Crystal	Case	Theory	Remark	Result
bare β-Ga2O3(010)	top Ga atom (originally bonded to 3 O) carrying 2 Me2amd (the surface has 2 H on its O atoms; Me2amd = N,N'-dimethylacetamidinate), 1.37 nm² cell	r2SCAN+rVV10	a state may be metastable; the surface is metastable, as it has a lower form	net Bader charge on the Ga atom 1.86 e; total ligand charge from Bader analysis -0.91 e; outward movement of the Ga atom 1.56 Å; shortest Ga–surface bond length 1.84 Å; number of surface atoms still bonded to the Ga atom 2
amorphous form of GaF3	top Ga atom (originally bonded to 5 F) carrying 1 Cl (the surface has 1 F fewer), simulation cell with a 1.39 nm² cross-section parallel to the surface	r2SCAN+rVV10	one site of one small amorphous model	net Bader charge on the Ga atom 2.02 e; outward movement of the Ga atom 0.04 Å; shortest Ga–surface bond length 1.83 Å; number of surface atoms still bonded to the Ga atom 4
clean InN(0001)-2×2 with In adatoms	neutral Ga atom on In's site, 1.30 nm² cell	r2SCAN+rVV10	-	Bader charge of the Ga atom (in the top atomic layer (a site that bears an adatom)) 1.50 e; Bader charge of the Ga atom (in the fifth atomic layer) 1.65 e